DFT results

Q: What does HSE06 on r2SCAN geometries give for an O atom (bonded to 3 Ga at 1.86 to 2.00 Å) in amorphous Ga2O3 (defect-free, quenched sample 7) (remark: such values missed their lab check; a learned potential made the glass)?
A: The ¹⁷O QCC (C_Q) is 6.46 MHz.

Task: estimate the LAK on r2SCAN geometries result for an O atom (bonded to 4 In; 3.12 Å from the defect) at interstitial H (charge +1; as a hydroxyl; nearest metals In at 2.4 Å, In at 2.4 Å, In at 2.5 Å, In at 2.7 Å and In at 3.5 Å) in amorphous-phase In₂O₃ (remark: such values missed their lab check; a learned potential made the glass; the structure isn't a minimum in HSE06; the sign means little, as η is near 1).
Answer: ¹⁷O QCC (C_Q) 1.30 MHz

Q: What does DFT (r2SCAN) give for an O atom (bonded to 4 Zn; 3.59 Å from the defect) at interstitial H (charge +1; as a hydroxyl; nearest metals Zn at 2.4 Å, Zn at 2.6 Å, Zn at 2.6 Å, Zn at 2.8 Å and Zn at 2.9 Å) in amorphous ternary oxide containing indium and zinc in a mole ratio of 1 to 5 (remark: such values missed their lab check; a learned potential made the glass; includes a lasting rearrangement of the glass)?
A: The ¹⁷O QCC (C_Q) is -2.04 MHz and the quadrupolar asymmetry parameter η_Q is 0.65.

Q: What does LAK on r2SCAN geometries give for an O atom (bonded to 2 Ga and 1 Zn; 3.05 Å from the defect) at interstitial H (charge -1; as a hydroxyl; nearest metals Zn at 2.2 Å, Zn at 2.4 Å, Zn at 2.5 Å, In at 3.0 Å and In at 3.1 Å) in amorphous In-Ga-Zn oxide (In:Ga:Zn = 3:2:1) (remark: such values missed their lab check; a learned potential made the glass; the structure isn't a minimum in HSE06; it may ionize in a larger cell; metals trap two of the electrons, and in HSE06 such forms are almost never as stable as charge +1)?
A: The ¹⁷O QCC (C_Q) is 5.51 MHz.

Q: What does HSE06 on r2SCAN geometries give for an O atom (bonded to 3 In; 3.00 Å from the defect) at an O vacancy (charge +2; the missing O was bonded to 4 In; nearest metals In at 2.4 Å, In at 2.4 Å, In at 2.6 Å, In at 2.7 Å and In at 3.6 Å) in amorphous In-Zn oxide (In:Zn = 5:1) (remark: such values missed their lab check; a learned potential made the glass)?
A: The ¹⁷O QCC (C_Q) is 4.40 MHz.

Q: What does HSE06 on r2SCAN geometries give for an O atom (bonded to 1 Ga and 3 Zn; 3.18 Å from the defect) at an O vacancy holding one H (charge -1; as H on metal; the missing O was bonded to 2 Ga and 2 Zn; nearest metals Ga at 1.1 Å, Ga at 1.7 Å, Zn at 2.3 Å, Zn at 2.4 Å and Zn at 3.5 Å) in amorphous ternary oxide containing gallium and zinc in a mole ratio of 1 to 1 (remark: such values missed their lab check; a learned potential made the glass; metals trap two of the electrons)?
A: The ¹⁷O QCC (C_Q) is -2.25 MHz.

Task: estimate the DFT (r2SCAN) result for an O atom (bonded to 2 Ga and 1 Zn; 3.61 Å from the defect) at an O vacancy holding two H (charge 0; as two H on metals; the missing O was bonded to 2 Ga and 1 Zn; nearest metals Ga at 1.8 Å, Ga at 2.4 Å, Zn at 2.6 Å, Ga at 3.0 Å and Ga at 3.6 Å) in In-Ga-Zn oxide (amorphous, 1:4:1 metal atomic ratio) (remark: such values missed their lab check; a learned potential made the glass; includes a lasting rearrangement of the glass).
Answer: ¹⁷O QCC (C_Q) 5.57 MHz and quadrupolar asymmetry parameter η_Q 0.62

Task: estimate the HSE06 on r2SCAN geometries result for an O atom (bonded to 3 Ga; 2.91 Å from the defect) at an O vacancy holding two H (charge +2; as one H on metal and a hydroxyl; the missing O was bonded to 3 Ga; nearest metals Ga at 1.9 Å, Ga at 2.0 Å, Ga at 2.4 Å, In at 3.3 Å and Ga at 3.3 Å) in amorphous ternary oxide containing indium and gallium in a mole ratio of 1 to 1 (remark: such values missed their lab check; a learned potential made the glass).
Answer: ¹⁷O QCC (C_Q) 6.38 MHz